Compound, Symmetry, System, Method, Remark, Result
CrNbC2, "Pmm2, No. 25", -, optB86b-vdW, -, density of states within about 0.2 eV of the Fermi level 0.803 states/eV per atom; mean Fermi velocity 2.599 10⁵ m/s
Ir4Co, "R-3m, No. 166", -, HISS, -, density of states within about 0.2 eV of the Fermi level 0.554 states/eV per atom; spin polarisation near the Fermi level 15.96 %; largest spin moment on one atom 2.344 μB
BaPdSnSi2, I4mm, -, mBEEF, -, density of states within about 0.2 eV of the Fermi level 0.354 states/eV per atom
AuAsTe4, C2/m, -0.75% uniaxial strain along [100], PBEsol, -, "density of states within about 0.2 eV of the Fermi level 0.473 states/eV per atom; energy relative to the unstrained cell 0.168 meV/atom; uniaxial stress, positive in tension -0.288 GPa"
D022 Pd3In, -, -1% (110) biaxial strain, r2SCAN+SOC, -, "density of states within about 0.2 eV of the Fermi level 0.368 states/eV per atom; mean Fermi velocity 7.123 10⁵ m/s; energy relative to the unstrained cell 2.017 meV/atom; mean in-plane stress, positive in tension -1.999 GPa"
Ba2TaSnO6, "P4/mmm, No. 123", under 8 GPa, HSE03, -, density of states within about 0.2 eV of the Fermi level 0.178 states/eV per atom
B2PSb, "C2/m, No. 12", -, LDA (VWN), -, density of states within about 0.2 eV of the Fermi level 0.389 states/eV per atom; mean Fermi velocity 9.910 10⁵ m/s
SrPdGa, "P-6m2, No. 187", -, r2SCAN, -, "density of states within about 0.2 eV of the Fermi level 0.635 states/eV per atom; Drude plasma energy (mean over directions) 5.624 eV; Drude plasma energy (in the basal plane) 6.213 eV; Drude plasma energy (along c) 4.204 eV; resistivity times mean free path, ρλ (mean over directions) 11.62 10⁻¹⁶ Ω m²; resistivity times mean free path, ρλ (in the basal plane) 9.989 10⁻¹⁶ Ω m²"
CoPtSe4, "P2/m, No. 10", "+3% [010] uniaxial strain, lateral dimensions fixed", rVV10, -, "density of states within about 0.2 eV of the Fermi level 0.378 states/eV per atom; energy relative to the unstrained cell 8.262 meV/atom; uniaxial stress, positive in tension 4.275 GPa"
Ti2Mo, "I4/mmm, No. 139", -, PBEsol, -, density of states within about 0.2 eV of the Fermi level 1.640 states/eV per atom; mean Fermi velocity 2.656 10⁵ m/s
ScAuAg, I4mm, +1% uniaxial strain along [110], HSE12s, -, "density of states within about 0.2 eV of the Fermi level 0.294 states/eV per atom; mean Fermi velocity 6.638 10⁵ m/s; energy relative to the unstrained cell 1.136 meV/atom; uniaxial stress, positive in tension 1.882 GPa"
Mo2Co, "I4/mcm, No. 140", -, HSE06, -, density of states within about 0.2 eV of the Fermi level 0.731 states/eV per atom
WO2 (tungsten dioxide), "Fm-3m, No. 225", "+1% equibiaxial strain in (001), other strain components zero", r2SCAN, -, "density of states within about 0.2 eV of the Fermi level 1.574 states/eV per atom; mean Fermi velocity 1.842 10⁵ m/s; Drude plasma energy (mean over directions) 4.388 eV; Drude plasma energy (in the basal plane) 4.331 eV; Drude plasma energy (along c) 4.501 eV; resistivity times mean free path, ρλ (mean over directions) 5.504 10⁻¹⁶ Ω m²"
V4SnO2Se, "P-6m2, No. 187", -, r2SCAN, -, density of states within about 0.2 eV of the Fermi level 0.433 states/eV per atom
MgCuO2, Cmme, -3% uniaxial strain along [010], r2SCAN+D3(BJ), -, "density of states within about 0.2 eV of the Fermi level 0.247 states/eV per atom; energy relative to the unstrained cell 7.265 meV/atom; uniaxial stress, positive in tension -8.699 GPa"
Ta2W4Ti, "R-3m, No. 166", -, LDA, -, density of states within about 0.2 eV of the Fermi level 0.989 states/eV per atom
Mg3CuS3Se, "Cm, No. 8", -, LDA, -, density of states within about 0.2 eV of the Fermi level 0.482 states/eV per atom
IrPdCuAl, "F-43m, No. 216", uniaxial [110] strain of -0.5%, GAM, -, "density of states within about 0.2 eV of the Fermi level 0.380 states/eV per atom; mean Fermi velocity 5.323 10⁵ m/s; energy relative to the unstrained cell 0.300 meV/atom; uniaxial stress, positive in tension -1.178 GPa"
Pd4CuIn3, "P4/mmm, No. 123", -, vdW-DF2, -, density of states within about 0.2 eV of the Fermi level 0.395 states/eV per atom
WTa3, "Cmmm, No. 65", -, LDA, -, density of states within about 0.2 eV of the Fermi level 1.000 states/eV per atom; mean Fermi velocity 5.281 10⁵ m/s
VRuO4, Cmmm, -, mBEEF, "doubtful: the cells may be in different spin or electronic states, so their differences needn't come from the stated change", density of states within about 0.2 eV of the Fermi level 0.558 states/eV per atom
BaCd2AuZn, "I4mm, No. 107", -, r2SCAN, -, "density of states within about 0.2 eV of the Fermi level 0.599 states/eV per atom; Drude plasma energy (mean over directions) 5.108 eV; Drude plasma energy (in the basal plane) 5.219 eV; Drude plasma energy (along c) 4.877 eV; resistivity times mean free path, ρλ (mean over directions) 12.98 10⁻¹⁶ Ω m²; resistivity times mean free path, ρλ (in the basal plane) 11.81 10⁻¹⁶ Ω m²"
Ca2BiSb2, "Immm, No. 71", -1.2% (100) biaxial strain, r2SCAN, -, "density of states within about 0.2 eV of the Fermi level 0.380 states/eV per atom; energy relative to the unstrained cell 1.861 meV/atom; mean in-plane stress, positive in tension -0.869 GPa"
Sr2PtAl, "R3m, No. 160", "+2% [11-20] uniaxial strain, lateral dimensions fixed", rev-vdW-DF2, -, density of states within about 0.2 eV of the Fermi level 0.822 states/eV per atom; mean Fermi velocity 4.150 10⁵ m/s
Hf2NbS3Te3, P3m1, -, LDA, -, density of states within about 0.2 eV of the Fermi level 0.542 states/eV per atom
FeSi2, Fm-3m, -1% biaxial strain in the (111) plane, HSEsol, -, "density of states within about 0.2 eV of the Fermi level 0.620 states/eV per atom; mean Fermi velocity 5.629 10⁵ m/s; energy relative to the unstrained cell -0.180 meV/atom; mean in-plane stress, positive in tension -0.344 GPa"
CaCuPtSi2, "I-4m2, No. 119", -, r2SCAN, -, density of states within about 0.2 eV of the Fermi level 0.420 states/eV per atom
SrAl, "Cmcm, No. 63", -, SG4, -, density of states within about 0.2 eV of the Fermi level 0.912 states/eV per atom; mean Fermi velocity 3.125 10⁵ m/s
MoPt2Au2, P-3m1, -1% uniaxial strain along [1-100], vdW-DF3-opt1, -, "density of states within about 0.2 eV of the Fermi level 0.861 states/eV per atom; energy relative to the unstrained cell 0.928 meV/atom; uniaxial stress, positive in tension -1.292 GPa"
Ra2YMoO6, Fm-3m, +1.5% biaxial strain in the (001) plane, LDA, -, density of states within about 0.2 eV of the Fermi level 0.371 states/eV per atom
ZrRhNiCu, "Pmmm, No. 47", -, LDA, -, density of states within about 0.2 eV of the Fermi level 0.293 states/eV per atom; mean Fermi velocity 3.113 10⁵ m/s
CaScCu2Si2, "P-3m1, No. 164", -, r2SCAN+SOC, -, density of states within about 0.2 eV of the Fermi level 0.395 states/eV per atom